magnesium aluminum hafnium nitride (MgAl2HfN4) [#7]; HSEsol; calculated smallest direct band-gap energy E_g,dir: 5.29 eV; density ρ: 5.51 g/cc; energy relative to competing phases: 128 meV per atom
Hf3CoIr2Bi3 intermetallic [#44]; DFT-r2SCAN; B_0: 143 GPa
LiLa2O2(AsO4) [P2/c], temperature: 300; DFT-r2SCAN; highest principal lattice thermal conductivity (LTC) at 300 K from an r2SCAN phonon BTE calculation: 7.22 W/m·K; r2SCAN-BTE orientationally averaged lattice thermal conductivity at 300 K in the isotopically pure limit: 5.58 W/m·K; τ_4ph⁻¹/τ_tot⁻¹ for heat-carrying modes (r2SCAN-BTE, T = 300 K): 6.0 %; Λ_50 at 300 K (phonon BTE, r2SCAN): 10.4 nm; κ_ph,a (300 K, r2SCAN BTE): 7.22 W/m·K; lattice thermal conductivity along the b axis at 300 K (BTE, r2SCAN): 6.73 W/m·K
hafnium rhenium boride (Hf2ReB2) [#127], (211) surface plane; DFT-r2SCAN; γ_surf: 3.22 J m⁻²